Simulation summary

Task: estimate the r²SCAN+rVV10 result for the reaction O-H* + Ru(cymene)(chd) → O-Ru(cymene)(chd·H)* (Ru(cymene)(chd) = (1,3-cyclohexadiene)(p-cymene)ruthenium) on OH-terminated amorphous SiO₂ (4.1 OH nm⁻²) (1.45 nm² supercell) (remark: one patch of a glass that a learned potential made; the slab has a lower form).
Answer: final-state (FS) bond length of the new H–C bond 1.09 angstrom and final-state (FS) bond length of the new Ru–O bond 2.18 angstrom